Simulation summary

K4Na4Tl3InAl4F24 (001) (space group P-42m)
functional: band alignment in G0W0 (on r2SCAN's bands)
remark: from the mean of two faces 0.4 eV apart; about 0.9 eV less on a face of like energy
G0W0 ionization potential of the most stable surface: 7.77 eV
electron affinity χ of the lowest-energy surface from G_0W_0: 0.47 eV

BaPtAs (11-22) (space group P-6m2)
functional: r2SCAN
WF: 3.26 eV

HfTi3O8 (space group P-1)
functional: r2SCAN+rVV10
shear modulus: 87 GPa
E-modulus: 224 GPa

PbCu12Be5Ge6Se24 (space group C2)
functional: r2SCAN
formation energy from the elements: -0.40 eV per atom